Within HSE06, the (10-10) surface of HfNb2C3 in P-3m1 (11.0 Å film) (remark: doubtful: it includes the strain energy of another functional's geometry) is found to have a surface energy σ of 3.79 J/m2.

Within HSE06, HfTi2O (100) in Cmmm, orthorhombic (9.2 Å thick) (remark: doubtful: it includes the strain energy of another functional's geometry) is found to have a surface energy σ of 2.02 J/m2.